MnPtSe$_3$S, 2D slab / HSEsol / largest spin moment on one atom: 3.642 μB
Pb6SSe3Te2 (P3m1), In substituting for Pb (site 6 of 6), 1 in 18 / r2SCAN / largest spin moment on one atom: 0.221 μB
EuCd2As2 (P-3m1), (0001) surface, 7.1 Å film / PBEsol / largest spin moment on one atom: 6.785 μB
Mg3CdS4 (R3m), Cu substituting for Cd, under -1.5% of biaxial strain in the (111) plane, 1 in 4 / PBEsol / largest spin moment on one atom: 0.373 μB
Mg$_2$CoO$_4$ (Fd-3m, #227) / WC / largest spin moment on one atom: 3.045 μB
LiCu2F5 (Cmcm), (001) surface, 4.9 Å film / HSE06 / largest spin moment on one atom: 0.791 μB
Fe$_3$Co$_2$Al (P4/mmm, #123), neutral C in an interstitial position (C$_{i}$), 24 atoms per supercell / PBEsol (remark: doubtful: the result may have an error that comes from the set-up or the analysis) / largest spin moment on one atom: 2.466 μB
Ti3VO8 (Cm) / PBE / largest spin moment on one atom: 0.901 μB
cubic NiO, In substituting for Ni (In$_{Ni}$), 1-in-16 replacement / PBE (remark: not the ground state) / largest spin moment on one atom: 1.549 μB
Sr$_2$ZrRuO$_6$ (I4/m, #87) / HSEsol / largest spin moment on one atom: 1.502 μB
β-Cu$_2$P$_2$O$_7$ (C2/m, #12), (110) surface, t$_{film}$ = 5.2 Å / PBE / largest spin moment on one atom: 0.574 μB
LiLa$_2$FeO$_6$ (R-3, #148), Co substituting for Fe (Co$_{Fe}$), 1-in-4 replacement / r2SCAN / largest spin moment on one atom: 2.539 μB
ilmenite-type NiTiO$_3$ / r2SCAN+rVV10 (remark: not the ground state) / largest spin moment on one atom: 1.627 μB; vs experiment: ordered moment 2.2 μB (trigonal, for Ni, 4.2 K)
KNdO$_2$ (R-3m, #166) / PBE / largest spin moment on one atom: 2.829 μB
Ti2ZrVO8 (C222) / PBE / largest spin moment on one atom: 0.719 μB
NiPS3 (C2/m), sheet, 1 layer / r2SCAN+rVV10 (remark: not the ground state) / largest spin moment on one atom: 1.412 μB
Y$_3$InN$_4$ (R-3m, #166), neutral In vacancy (V$_{In}$), 32-atom supercell under +1.2% (0001) biaxial strain ({111} of the parent cubic lattice) / PBEsol / largest spin moment on one atom: 0.121 μB
1T-Li$_2$MnO$_2$, (0001) surface, t$_{film}$ = 10.5 Å / PBEsol / largest spin moment on one atom: 4.129 μB
AlGaN$_2$ (P3m1, #156), neutral H in an interstitial position (H$_{i}$), 36 atoms per supercell / PBE+D3(BJ) / largest spin moment on one atom: 0.295 μB
TiO2 (Pnma), N substituting for O (2-fold site), 12.5% N / PBEsol (remark: doubtful) / largest spin moment on one atom: 0.526 μB
EuTe (Fm-3m, #225), (001) surface, t$_{film}$ = 12.7 Å / PBEsol / largest spin moment on one atom: 6.631 μB
GaAl2PAs2 (P3m1), neutral As vacancy (next to 3 Al and 1 Ga), under +1.5% of biaxial strain in the (0001) plane (on the ordered crystal's own axes), 24-atom cell / r2SCAN / largest spin moment on one atom: 0.071 μB
CuFeOSe (P3m1, #156), (11-20) surface, t$_{film}$ = 7.0 Å / r2SCAN (remark: not the ground state) / largest spin moment on one atom: 3.482 μB
CrAsBr (R3m, #160) / MS2 / largest spin moment on one atom: 2.625 μB